The reaction Si-O + H2S → Si-SH + H-O of one molecule with one Si-O bond in amorphous silicon oxycarbide with 9% C and no H (modelled as Si42C10O64) (at one 1.66 Å bond picked as typical, with the attacked Si bonded to 3 O and 1 C, and the leaving O to 2 Si at an angle of 129° to the bond, in the product) was studied in r²SCAN+rVV10 (remark: the glass is a bond-switching model; other bonds change too), where its Bader atomic charge Q of the attacked silicon centre equals 3.02 e, its QTAIM charge of the leaving O atom equals -1.43 e, its QTAIM charge of the molecule's S atom equals -0.61 e and its partial charge (Bader) on the transferred H equals 0.63 e. an excess Au atom in non-crystalline SiO2 (defect charge +1, ensemble average over cells) was studied in PBEsol on r²SCAN geometries (remark: the same calculation in r2SCAN missed its lab check; a learned potential made the glass), where its migration barrier over 10 Å from the lowest-energy site equals 1.05 eV. Within DD-PBE0 on HSE06 geometries, Ti on Hf's site next to Zr on Hf's site in monoclinic HfO2 (P21/c) (charge -2, spin 1, about C1 symmetry, nucleus: O with 3 Hf at 2.10 to 2.19 Å and 1 Ti at 2.25 Å, 2.25 Å from the atom with the most spin) (remark: the sign means little, as η is near 1) is found to have an e²qQ/h for ¹⁷O of -0.64 MHz. Within HSE06 ΔSCF on r²SCAN geometries, the metal atom (of those within 4 Å) whose 1s level changes most at interstitial H (charge +1) in amorphous gallium-zinc oxide (2:1 Ga:Zn) (remark: not checked against measurements; a learned potential made the glass; without the cell's charged background, about 0.2 eV higher per unit of positive charge; some sites include a lasting rearrangement of the glass) is found to have a Ga 2p binding energy minus its mean value in the defect-free film (averaged over 19 Ga sites) of 0.20 eV, a lowest shift in Ga 2p core-electron binding energy (ΔCEBE) among 19 gallium sites, measured from the gallium mean in the defect-free film of -0.54 eV, a Ga 2p core-level binding energy shift relative to the Ga average in the defect-free film (maximum over 19 sites where the atom is Ga) of 0.78 eV, a mean Ga 2p core-level binding-energy shift over the 14 sites bonded to 4 O (relative to the Ga mean in the defect-free film) of 0.25 eV, a mean Ga 2p core-level binding-energy shift over the 4 sites bonded to 5 O (relative to the Ga mean in the defect-free film) of 0.24 eV and a Zn 2p binding energy minus its mean value in the defect-free film (averaged over 13 Zn sites) of 0.26 eV. Within ωB97X-D3(BJ), gaseous VH(NHMe)3⁺ (singlet, cation of: hydridotris(methylamido)vanadium) is found to have a zero-point energy correction of 4.661 eV. Within r2SCAN meta-GGA, the complex of two copper atoms replacing two ruthenium atoms in Ru (P63/mmc) (96-site cell, d_pair = 3.78 Å, site-to-site distance 3.79 Å, 4 host neighbors in common) is found to have an excess relaxation volume of the pair over the two separated defects combined of -0.1 Å3, a max. displacement of a matrix atom of 0.02 Å, a q_Bader(Cu) of 0.05 e, a minimum Cu-Ru distance of 2.64 Å and a Cu off-site displacement of 0.00 Å. Within DFT-LDA, rock salt-type GaN:Ca,Ge (25% Ca, 25% Ge, relative to all cations) (σ = 0, single SQS configuration, Ga24Ca12Ge12N48) (remark: the same calculation in r2SCAN+rVV10 missed its lab check) is found to have a total energy relative to the wurtzite structure of 389.0 meV per formula unit. The reaction O-InEt2* + H2O → O-InEt(OH)* + C2H6 (co-reactant's ligand exchange; following O-H* + InEt3 → O-InEt2* + C2H6; the grafted In is bonded to two O of the surface) on non-crystalline InGaZnO4 bearing 6.9 surface OH groups per nm² (periodic cell with a 1.16 nm² cross section) was studied in transition-state theory on HSE06-D3(BJ)//r²SCAN+rVV10 (remark: r2SCAN+rVV10 missed its lab check on barriers; one patch of a glass that a learned potential made; other bonds change too; the barrier may be largely the molecule's release from another site), where its log10 of the reaction rate per free site (s⁻¹) from the gas phase at 1 Torr and 100 °C equals -5.2, its log10 of the reaction rate per free site (s⁻¹) from the gas phase at 1 Torr and 200 °C equals -3.7, its log10 of the reaction rate per free site (s⁻¹) from the gas phase at 1 Torr and 300 °C equals -2.7, its log10 of the reaction rate per free site (s⁻¹) from the gas phase at 1 Torr and 400 °C equals -2.0, its common logarithm of the rate coefficient in s⁻¹ for reaction from the adsorbed state at T = 100 °C equals -4.8 and its common logarithm of the rate coefficient in s⁻¹ for reaction from the adsorbed state at T = 200 °C equals -1.2. A boron interstitial defect in alpha-quartz SiO2 (spin magnetic moments of 0 and 1 μB in charge states +3 and +2, respectively) was studied in HSE06 hybrid DFT (remark: one charge is never the lowest (negative U); an unsure charge correction; such values missed their lab check), where its Franck–Condon relaxation energy in charge state +3 after a vertical transition from charge state +2 equals 3.56 eV. Within PBEsol + non-self-consistent spin-orbit coupling on rescaled r²SCAN geometries, a freestanding (110) thin film (t = 1.14 nm) of WSi2 (I4/mmm) (5 atomic layers thick, top surface covered by an ordered oxygen overlayer at 5.6 atoms nm⁻², T = 300 K, current ∥ [1-10]) (remark: not checked against measurements) is found to have a ballistic conductance per unit width G/W of 5.03 G₀/nm, a specific ballistic conductance G_b/A of 0.344 ×10¹⁵ S/m², a conductance per unit cross section relative to bulk in the ballistic limit of 2.60, a σ/σ_bulk (same constant τ) of 0.982 and a ballistic conductance normalized to the clean-film value in the same crystallographic direction of 0.804. A substitutional molybdenum impurity at the aluminum site in ordered In0.5Al0.5P (P-4m2) was studied in HSE06 hybrid DFT, where its nearest-neighbor Mo-P distance (charge state +1) equals 2.38 Å, its Mo displacement from the ideal lattice site, charge state +1 equals 0.01 Å, its nearest-neighbor Mo-P distance (charge state 0) equals 2.38 Å, its Mo displacement from the ideal lattice site, charge state 0 equals 0.00 Å, its nearest-neighbor Mo-P distance (charge state -1) equals 2.36 Å and its Mo displacement from the ideal lattice site, charge state -1 equals 0.01 Å. Sc in place of one Si atom 5.6 Å below the Si-terminated ZrSi2(021) surface (axes c < a < b, Sc relaxes off the site) was studied in BEEF-vdW on rescaled rev-vdW-DF2 geometries (remark: the same calculation in rev-vdW-DF2 missed its lab check on pure metals), where its substitution energy E_sub (Sc on the Si site, elemental solid reference states) equals 1.21 eV. Ca on Al's site next to La on Al's site in α-Al2O3 (R-3c) (charge 0, spin 1/2, about C1 symmetry, nucleus: O with 4 Al at 1.84 to 1.98 Å, 2.74 Å from the atom with the most spin) was studied in HSE06 hybrid DFT, where its principal component of A(¹⁷O) with the smallest absolute value equals 0.14 MHz, its ¹⁷O HFC principal value A_ii (second largest in magnitude) equals 0.15 MHz, its ¹⁷O principal hyperfine coupling constant (largest in magnitude) equals -10.9 MHz and its core correction A_1c to the ¹⁷O Fermi-contact hyperfine coupling equals 2.88 MHz. Within r²SCAN+rVV10, the etch step (*Ge)(*GeF)(*Si)SiF → (*Ge)(*Si)SiF2 + *Ge (F moving from its neighbour; once the site has reacted with 1 F2) on bare Si0.5Ge0.5(100), with buckled dimers (p(2×2)) (1.22 nm² cell) (remark: not checked against measurements; one random arrangement of the alloy) is found to have a reaction energy of 0.10 eV. Within r²SCAN+rVV10, the band of the antisymmetric N-C stretch of CH3 bonded to N (2 modes per cell) at the reacting site after the step Si-H* + HfCp(NMe2)3 → Si-Hf(C5H5)(NMe2)2* + HNMe2 on H/Si(100)-(2×1) at 1 ML coverage (one H on each dimerized Si) (lateral cell size 1.2 nm²) (remark: the product may have lower forms) is found to have a lower end of the band's harmonic frequency range of 1162 1/cm and a harmonic frequency ω of the band's highest-frequency mode of 1179 1/cm. Within r2SCAN meta-GGA, yttrium diffusing by the vacancy mechanism in PtAl2 (Fm-3m) (substitutional on the Al site, paired with an Al vacancy, chemical potentials limited by the elemental phases or spontaneous vacancy formation, competing compounds neglected) (remark: this method missed its lab check; may not be converged with the cell's size; diffusion in real samples may be far faster) is found to have a Q with thermal equilibrium vacancies (Pt-rich limit) of 1.42 eV and a Q with thermal equilibrium vacancies (Al-rich limit) of 2.87 eV.